Ge2C3 (R3m, no. 160) was studied in HSEsol, where its calculated VBM–CBM gap equals 0.72 eV.
GaAl3N3As (P3m1, no. 156) (under biaxial strain of -2.4% in the (0001) plane, other dimensions fixed) was studied in r²SCAN (remark: doubtful), where its strain energy equals 16.81 meV per atom.
K2BiIO6 (Fm-3m, no. 225) was studied in MACE-MPA-0 (machine-learned potential), where its bulk modulus equals 98 GPa.
WAlS3O (P-1) was studied in r²SCAN (remark: doubtful: the cell and its end members may not have kept one structure), where its enthalpy of mixing ΔH_mix from the P21/c end members WAlO4 and WAlS4 equals 171.3 meV per atom.